Calculated properties

compound  symmetry  theory  remark  E_mix (ref. LaGaOS2 and LaGaOSe2, both Pbcm) [meV per atom]
LaGaOSeS  P21/m  DFT (LDA)  doubtful: it includes the strain energy of another functional's geometry  7.633